{"compound": "Ba2Pt4Ge3Bi", "space_group": "P-4m2", "method": "r2SCAN meta-GGA", "colour CIELAB (L*)": 81, "colour CIELAB (a*)": -6, "colour CIELAB (b*)": 14, "colour CIELAB (C*)": 15}
{"compound": "FrCuMgSe2", "space_group": "Cmme", "method": "r2SCAN+rVV10", "computed least direct gap [eV]": 2.32, "computed band gap with spin-orbit coupling [eV]": 2.32, "computed least direct gap with spin-orbit coupling [eV]": 2.32}